Simulation summary

With PBEsol on HSE06 geometries, we obtain for B on the Si site in beta-silicon nitride [P63/m, hexagonal] (charge 0, spin 1/2, about Cs symmetry, nucleus: Si with 4 N at 1.73 to 1.74 Å, 3.41 Å from the atom with the most spin, mean of 4 alike) (remark: the isotropic part lacks core polarization) a Si-29 contact hyperfine constant of 3.63 MHz and an axial component b of the ²⁹Si hyperfine tensor (A∥ = a + 2b) of -0.36 MHz.
With r2SCAN on HSE06 geometries, we obtain for a carbon–silicon divacancy in 4H-silicon carbide [P63mc, hexagonal] (4H polytype, charge -3, spin 1/2, on the hexagonal site of C and the quasi-cubic site of Si, about Cs symmetry, nucleus: Si with 4 C at 1.88 Å, 3.06 Å from the atom with the most spin, mean of 2 alike) (remark: the isotropic part lacks core polarization) a Si-29 contact hyperfine constant of -26.1 MHz and an axial component b of the ²⁹Si hyperfine tensor (A∥ = a + 2b) of -2.25 MHz.
With DD-PBE0 on HSE06 geometries, we obtain for a divacancy (V2) in silicon-I (charge +1, spin 1/2, about C2h symmetry, nucleus: Si with 4 Si at 2.35 to 2.37 Å, 5.91 Å from the atom with the most spin, mean of 4 alike) (remark: the ground state is unsure; not the lowest state that a search found; the isotropic part lacks core polarization) a Si-29 contact hyperfine constant of -7.17 MHz and an axial component b of the ²⁹Si hyperfine tensor (A∥ = a + 2b) of -1.32 MHz.
Calculations on Ir on the Si site in alpha-quartz silica [P3221, trigonal] (charge 0, spin 3/2, about C1 symmetry, nucleus: Si with 4 O at 1.61 to 1.62 Å, 3.18 Å from the atom with the most spin) with DFT-HSE06 (remark: the isotropic part lacks core polarization) yield a Si-29 contact hyperfine constant of -2.83 MHz and an axial component b of the ²⁹Si hyperfine tensor (A∥ = a + 2b) of -0.77 MHz.